crystal	functional	remark	activation barrier from the adsorbed reactant [eV]
CH₃O* → CH₃* + O* on Ni/Si-terminated NiSi(111)	optB88-vdW//rev-vdW-DF2	the same calculation in rev-vdW-DF2 missed its lab check	1.51
BN_ads → B_ads + N_ads on the (321) surface of molybdenum	r²SCAN+rVV10//rev-vdW-DF2	the same calculation in rev-vdW-DF2 missed its lab check	1.62
elementary step SiI₃CH₂CHCH₂* + * → CH₂CHCH₂* + SiI₃* on Si-terminated NiSi₂(111)	RPBE//rev-vdW-DF2	only an estimate, as no saddle converged; the reactant is unbound in this method, so this means little	0.96
elementary step CH₃NH* + * → CH₃* + NH* on Si-terminated NbSi₂(10-12)	optB88-vdW//rev-vdW-DF2	the same calculation in rev-vdW-DF2 missed its lab check; the surface itself rearranges	2.14
AlHCl* → AlCl* + H* on Al/Ni-terminated NiAl(110)	RPBE//rev-vdW-DF2	-	0.07
AlH(CH₃)* → Al(CH₃)* + H* on Al/Co-terminated CoAl(110)	rev-vdW-DF2	this method missed its lab check	0.02
SiH₂* → SiH* + H* on Si-terminated TiSi(210) (b < c < a)	rev-vdW-DF2	this method missed its lab check	0.61
bond cleavage in Ta(NH₃)Cl* yielding Ta(NH₃)* + Cl* on ε-TaN(10-11) terminated by N atoms	r²SCAN+rVV10//rev-vdW-DF2	the same calculation in rev-vdW-DF2 missed its lab check	0.61
CHNH₂_ad → CHNH_ad + H_ad on IrSi (011) (Si-terminated, axes b < a < c)	r²SCAN+rVV10//rev-vdW-DF2	the same calculation in rev-vdW-DF2 missed its lab check	0.78
dissociation of cyclo[CCHCHCHCHCH]* into cyclo[CCCHCHCHCH]* and H* on the Si-terminated (112) surface of tetragonal WSi₂	RPBE//rev-vdW-DF2	-	1.95
the reaction cyclo[CH(SiI)CHCHCHCH]* → (Cp)* + SiI* on Co/Si-terminated CoSi(100)	optB88-vdW//rev-vdW-DF2	the same calculation in rev-vdW-DF2 missed its lab check	0.80
surface reaction BBB* → B2* + B* on the Si-terminated MnP-type RhSi(011) surface (axes b < a < c)	r²SCAN+rVV10//rev-vdW-DF2	the same calculation in rev-vdW-DF2 missed its lab check	0.98